Calculated properties

| Crystal | Case | Theory | Remark | Relative energy ΔE of the reactant complex (free gas + empty glass = 0) [eV] |
|---|---|---|---|---|
| hydrogenated amorphous silicon carbonitride (SiCN:H) with 39% H (modelled as Si36N22C28H54) | reaction Si-C + NH3 → Si-NH2 + H-C of one molecule with one Si-C bond, at one 1.89 Å bond picked for a low product, with the attacked Si bonded to 1 H, 1 N and 2 C, and the leaving C to 1 H and 3 Si at angles of 90°, 110° and 146° to the bond | rev-vdW-DF2 on r²SCAN+rVV10 geometries | not checked against measurements; the glass is a bond-switching model | -0.45 |
| fluorinated silicate glass (SiOF) containing 7 at.% F (Si₃₆F₈O₆₈ cell) | reaction Si-O + H2O → Si-OH + H-O of one molecule with one Si-O bond, at one 1.62 Å bond picked for a low transition state, with the attacked Si bonded to 1 F and 3 O, and the leaving O to 2 Si at an angle of 135° to the bond | r²SCAN on r²SCAN+rVV10 geometries | not checked against measurements; the glass is a bond-switching model | -0.25 |
| phosphosilicate glass with one P to eight Si (modelled as Si32P4O74) | reaction P-O + H2 → P-H + H-O of one molecule with one P-O bond, at one 1.59 Å bond picked as typical, with the attacked P bonded to 4 O, and the leaving O to 2 P at an angle of 133° to the bond | PBE0-D3(BJ) on r²SCAN+rVV10 geometries | not checked against measurements; the glass is a bond-switching model | -0.10 |
| porous organosilicate glass (SiCOH) with a CH3:Si ratio of 2:3 (Si₂₇C₁₈O₄₅H₅₄ model) | reaction Si-O + HF → Si-F + H-O of one molecule with one Si-O bond, at one 1.63 Å bond picked for a low product, with the attacked Si bonded to 3 O and 1 C, and the leaving O to 2 Si at an angle of 138° to the bond | PBE0-D3(BJ) on r²SCAN+rVV10 geometries | not checked against measurements; the glass is a bond-switching model | -0.33 |